DFT results

Formula; Space group; Method; Remark; Formation energy [eV per atom]
Cs2RuClBr5; I4mm; mBEEF; -; -1.3
ordered In0.2Al0.8Sb0.8As0.2; Cm; r2SCAN+rVV10; doubtful: it includes the strain energy of another functional's geometry; -0.3
BrOP; P4/nmm; HSE06+D3(BJ); -; -0.5
Ag3IrSc4; P4/mmm; PET-OMat-S (machine-learned potential); -; -0.5
Cd2STe2Zn; I-4m2; optB88-vdW; -; -0.5
Al3Fe3PtRu2Ti3; Imm2; DFT (PBEsol); -; -0.7
Al2GaNiRh2Ti3; Amm2; r2SCAN meta-GGA; -; -0.8
PPdRu; P4/nmm; HSE06 hybrid DFT; doubtful: it includes the strain energy of another functional's geometry; -0.7